{"formula": "gaseous NH2F", "case": "name: fluoroamine", "xc": "binary-encounter-Bethe (BEB) theory on G0W0 levels//ωB97X-D3(BJ)", "remark": "not checked against measurements", "electron-impact ionization rate coefficient (Maxwellian electrons, kT = 2 eV) [m³/s]": 3.2e-17, "electron-impact ionization rate coefficient (Maxwellian electrons, kT = 3 eV) [m³/s]": 3.5e-16, "electron-impact ionization rate coefficient (Maxwellian electrons, kT = 5 eV) [m³/s]": 2.9e-15, "electron-impact ionization rate coefficient (Maxwellian electrons, kT = 10 eV) [m³/s]": 1.9e-14}
{"formula": "gaseous MoOCl", "case": "name: chlorooxomolybdenum", "xc": "binary-encounter-Bethe (BEB) theory on G0W0 levels//ωB97X-D3(BJ)", "remark": "not checked against measurements", "electron-impact ionization rate coefficient (Maxwellian electrons, kT = 2 eV) [m³/s]": 3.3e-16, "electron-impact ionization rate coefficient (Maxwellian electrons, kT = 3 eV) [m³/s]": 2.5e-15, "electron-impact ionization rate coefficient (Maxwellian electrons, kT = 5 eV) [m³/s]": 1.5e-14, "electron-impact ionization rate coefficient (Maxwellian electrons, kT = 10 eV) [m³/s]": 7.4e-14}
{"formula": "gaseous PtMe2(PMe3)", "case": "name: dimethyl(trimethylphosphine)platinum", "xc": "binary-encounter-Bethe (BEB) theory on G0W0 levels//ωB97X-D3(BJ)", "remark": "not checked against measurements", "electron-impact ionization rate coefficient (Maxwellian electrons, kT = 2 eV) [m³/s]": 1.7e-15, "electron-impact ionization rate coefficient (Maxwellian electrons, kT = 3 eV) [m³/s]": 1e-14, "electron-impact ionization rate coefficient (Maxwellian electrons, kT = 5 eV) [m³/s]": 5.3e-14, "electron-impact ionization rate coefficient (Maxwellian electrons, kT = 10 eV) [m³/s]": 2.4e-13}
{"formula": "gaseous Pt(CO)3(py)", "case": "name: tricarbonyl(pyridine)platinum", "xc": "binary-encounter-Bethe (BEB) theory on Hartree-Fock orbitals with an ωB97M-V threshold", "remark": "not checked against measurements", "electron-impact ionization rate coefficient (Maxwellian electrons, kT = 2 eV) [m³/s]": 8e-16, "electron-impact ionization rate coefficient (Maxwellian electrons, kT = 3 eV) [m³/s]": 5.4e-15, "electron-impact ionization rate coefficient (Maxwellian electrons, kT = 5 eV) [m³/s]": 3.2e-14, "electron-impact ionization rate coefficient (Maxwellian electrons, kT = 10 eV) [m³/s]": 1.6e-13}
{"formula": "gaseous V(OMe)4", "case": "name: tetramethoxovanadium", "xc": "binary-encounter-Bethe (BEB) theory on Hartree-Fock orbitals with an ωB97M-V threshold", "remark": "not checked against measurements", "electron-impact ionization rate coefficient (Maxwellian electrons, kT = 2 eV) [m³/s]": 2.9e-16, "electron-impact ionization rate coefficient (Maxwellian electrons, kT = 3 eV) [m³/s]": 2.5e-15, "electron-impact ionization rate coefficient (Maxwellian electrons, kT = 5 eV) [m³/s]": 1.8e-14}
{"formula": "gaseous N2H2", "case": "name: diazene", "xc": "binary-encounter-Bethe (BEB) theory on G0W0 levels//ωB97X-D3(BJ)", "remark": "not checked against measurements", "electron-impact ionization rate coefficient (Maxwellian electrons, kT = 2 eV) [m³/s]": 8.2e-17, "electron-impact ionization rate coefficient (Maxwellian electrons, kT = 3 eV) [m³/s]": 6.8e-16, "electron-impact ionization rate coefficient (Maxwellian electrons, kT = 5 eV) [m³/s]": 4.7e-15, "electron-impact ionization rate coefficient (Maxwellian electrons, kT = 10 eV) [m³/s]": 2.6e-14}
{"formula": "gaseous BCl3(py)", "case": "name: trichloro(pyridine)boron", "xc": "binary-encounter-Bethe (BEB) theory on G0W0 levels//ωB97X-D3(BJ)", "remark": "not checked against measurements", "electron-impact ionization rate coefficient (Maxwellian electrons, kT = 2 eV) [m³/s]": 5.9e-16, "electron-impact ionization rate coefficient (Maxwellian electrons, kT = 3 eV) [m³/s]": 5.1e-15, "electron-impact ionization rate coefficient (Maxwellian electrons, kT = 5 eV) [m³/s]": 3.4e-14, "electron-impact ionization rate coefficient (Maxwellian electrons, kT = 10 eV) [m³/s]": 1.8e-13}
{"formula": "gaseous Si(NsBu2)", "case": "name: (di-sec-butylamido)silicon", "xc": "binary-encounter-Bethe (BEB) theory on G0W0 levels//ωB97X-D3(BJ)", "remark": "not checked against measurements", "electron-impact ionization rate coefficient (Maxwellian electrons, kT = 2 eV) [m³/s]": 1.7e-15, "electron-impact ionization rate coefficient (Maxwellian electrons, kT = 3 eV) [m³/s]": 9.3e-15, "electron-impact ionization rate coefficient (Maxwellian electrons, kT = 5 eV) [m³/s]": 4.8e-14, "electron-impact ionization rate coefficient (Maxwellian electrons, kT = 10 eV) [m³/s]": 2.2e-13}
{"formula": "gaseous SnCl4(OMe2)", "case": "name: tetrachloro(dimethyl ether)tin", "xc": "binary-encounter-Bethe (BEB) theory on G0W0 levels//ωB97X-D3(BJ)", "remark": "not checked against measurements", "electron-impact ionization rate coefficient (Maxwellian electrons, kT = 2 eV) [m³/s]": 4e-16, "electron-impact ionization rate coefficient (Maxwellian electrons, kT = 3 eV) [m³/s]": 4.1e-15, "electron-impact ionization rate coefficient (Maxwellian electrons, kT = 5 eV) [m³/s]": 3e-14, "electron-impact ionization rate coefficient (Maxwellian electrons, kT = 10 eV) [m³/s]": 1.7e-13}
{"formula": "gaseous EtOH", "case": "name: ethanol", "xc": "binary-encounter-Bethe (BEB) theory on G0W0 levels//ωB97X-D3(BJ)", "remark": "not checked against measurements", "electron-impact ionization rate coefficient (Maxwellian electrons, kT = 2 eV) [m³/s]": 9.3e-17, "electron-impact ionization rate coefficient (Maxwellian electrons, kT = 3 eV) [m³/s]": 9.9e-16, "electron-impact ionization rate coefficient (Maxwellian electrons, kT = 5 eV) [m³/s]": 7.9e-15, "electron-impact ionization rate coefficient (Maxwellian electrons, kT = 10 eV) [m³/s]": 4.8e-14}
{"formula": "gaseous Sb(SMe)3", "case": "name: tris(methanethiolato)antimony", "xc": "binary-encounter-Bethe (BEB) theory on G0W0 levels//ωB97X-D3(BJ)", "remark": "not checked against measurements", "electron-impact ionization rate coefficient (Maxwellian electrons, kT = 2 eV) [m³/s]": 1.4e-15, "electron-impact ionization rate coefficient (Maxwellian electrons, kT = 3 eV) [m³/s]": 9.5e-15, "electron-impact ionization rate coefficient (Maxwellian electrons, kT = 5 eV) [m³/s]": 5.1e-14, "electron-impact ionization rate coefficient (Maxwellian electrons, kT = 10 eV) [m³/s]": 2.3e-13}
{"formula": "gaseous Ti(NCO)(NMe2)3", "case": "name: tris(dimethylamido)(isocyanato)titanium", "xc": "binary-encounter-Bethe (BEB) theory on G0W0 levels//ωB97X-D3(BJ)", "remark": "not checked against measurements", "electron-impact ionization rate coefficient (Maxwellian electrons, kT = 2 eV) [m³/s]": 1.1e-15, "electron-impact ionization rate coefficient (Maxwellian electrons, kT = 3 eV) [m³/s]": 7.6e-15, "electron-impact ionization rate coefficient (Maxwellian electrons, kT = 5 eV) [m³/s]": 4.6e-14, "electron-impact ionization rate coefficient (Maxwellian electrons, kT = 10 eV) [m³/s]": 2.4e-13}
{"formula": "gaseous RuH2Cl2", "case": "name: dichlorodihydridoruthenium", "xc": "binary-encounter-Bethe (BEB) theory on G0W0 levels//ωB97X-D3(BJ)", "remark": "not checked against measurements", "electron-impact ionization rate coefficient (Maxwellian electrons, kT = 2 eV) [m³/s]": 2.8e-16, "electron-impact ionization rate coefficient (Maxwellian electrons, kT = 3 eV) [m³/s]": 2.6e-15, "electron-impact ionization rate coefficient (Maxwellian electrons, kT = 5 eV) [m³/s]": 1.8e-14, "electron-impact ionization rate coefficient (Maxwellian electrons, kT = 10 eV) [m³/s]": 9.6e-14}
{"formula": "gaseous ScCl3(NMe3)", "case": "name: trichloro(trimethylamine)scandium", "xc": "binary-encounter-Bethe (BEB) theory on G0W0 levels//ωB97X-D3(BJ)", "remark": "not checked against measurements", "electron-impact ionization rate coefficient (Maxwellian electrons, kT = 2 eV) [m³/s]": 4.8e-16, "electron-impact ionization rate coefficient (Maxwellian electrons, kT = 3 eV) [m³/s]": 4.5e-15, "electron-impact ionization rate coefficient (Maxwellian electrons, kT = 5 eV) [m³/s]": 3.2e-14, "electron-impact ionization rate coefficient (Maxwellian electrons, kT = 10 eV) [m³/s]": 1.7e-13}
{"formula": "gaseous MoF5(NH2)", "case": "name: amidopentafluoromolybdenum", "xc": "binary-encounter-Bethe (BEB) theory on G0W0 levels//ωB97X-D3(BJ)", "remark": "not checked against measurements", "electron-impact ionization rate coefficient (Maxwellian electrons, kT = 2 eV) [m³/s]": 5.4e-17, "electron-impact ionization rate coefficient (Maxwellian electrons, kT = 3 eV) [m³/s]": 7.6e-16, "electron-impact ionization rate coefficient (Maxwellian electrons, kT = 5 eV) [m³/s]": 7.7e-15, "electron-impact ionization rate coefficient (Maxwellian electrons, kT = 10 eV) [m³/s]": 5.7e-14}
{"formula": "gaseous Me2S2", "case": "name: dimethyl disulfide", "xc": "binary-encounter-Bethe (BEB) theory on G0W0 levels//ωB97X-D3(BJ)", "remark": "not checked against measurements", "electron-impact ionization rate coefficient (Maxwellian electrons, kT = 2 eV) [m³/s]": 6e-16, "electron-impact ionization rate coefficient (Maxwellian electrons, kT = 3 eV) [m³/s]": 4.1e-15, "electron-impact ionization rate coefficient (Maxwellian electrons, kT = 5 eV) [m³/s]": 2.4e-14, "electron-impact ionization rate coefficient (Maxwellian electrons, kT = 10 eV) [m³/s]": 1.1e-13}